Computed values

Within DFT (PBE), orthorhombic ordered Ba0.5Sr0.5Hf0.5Ti0.5O3 (Pmmm) is found to have a Debye temperature ΘD from the average sound velocity of 537.1 K. A neutral Si interstitial in R8 Si (R-3) (32-atom cell, from the pure elements) was studied in modified Tersoff (force field) (remark: doubtful: it relaxed to a cell whose proportions differ from the given one's by over 8%), where its formation energy equals 1.90 eV. Sr2ZrPbO6 (Fm-3m) was studied in MACE-MPA-0+D3(BJ) (machine-learned potential), where its Voigt–Reuss–Hill shear modulus equals 69.11 GPa, its Young's modulus (Voigt–Reuss–Hill average) equals 178.4 GPa, its C11 equals 271.1 GPa, its C12 equals 77.43 GPa, its C44 equals 55.01 GPa and its Γ-point frequency of the computational cell's topmost phonon branch equals 781.9 cm⁻¹. Au on the Pd site in MoSi2-type HfPd2 (1/18 substitution) was studied in DFT (PBE), where its substitution energy E_sub equals -0.02 eV. O on the F site (next to 3 Ca, 6 F and 1 Pb) in orthorhombic Ca3PbF8 (Cmmm) (1/16 substitution) was studied in optB88-vdW (remark: doubtful: it includes the strain energy of another functional's geometry), where its substitution energy E_sub equals 3.78 eV. Within DFT (PBEsol), Zn on the Ir site in orthorhombic RuIr2NiSi8 (Cmmm) (1/4 substitution) is found to have a density of states within about 0.4 eV of the Fermi energy of 0.285 states/eV per atom. Within DFT (PBE), CsBr (I4/mmm) (under -1.5% of biaxial strain in the (001) plane) is found to have a lattice parameter along the a axis of 5.145 Å and a c-axis lattice parameter of 7.433 Å. Within revPBE+D3(BJ), a sheet of Bi2BrCl2I3 (remark: doubtful) is found to have a CBM depth below vacuum of 4.02 eV. Within r2SCAN meta-GGA, Sb on the S site in chalcopyrite LiInS2 (6.25% Sb doping) is found to have a lattice parameter along the a axis of 5.747 Å, a c-axis lattice parameter of 11.30 Å, an average distance from the impurity site to the 4 nearest atoms of 2.780 Å and an atomic volume change ΔΩ/Ω0 of 2.402 %. The (11-20) surface of B3N2P (P3m1) (4.1 Å film) was studied in DFT (PBEsol), where its density of states within about 0.2 eV of the Fermi energy equals 0.124 states/eV per atom. Within DFT-LDA, body-centered cubic Mo is found to have a density of states within about 0.2 eV of the Fermi energy of 0.644 states/eV per atom and a Fermi-surface average of vF of 7.671 10⁵ m/s. Within DFT (PBE), a (010)-oriented orthorhombic TaWO4 surface (Cmmm) (3.6 Å thick film) is found to have a γ_surf of 1.32 J m-2.